Simulation summary

According to rev-vdW-DF2, MeC(NMe)2* + H2O2* → MeC(NMe)(NHMe)* + OOH* on Ir(111) (HMe-amd: N,N'-dimethylacetamidine, Me-amd: N,N'-dimethylacetamidinate) (remark: not checked against measurements) has a ΔrE for separately adsorbed species of 0.10 eV.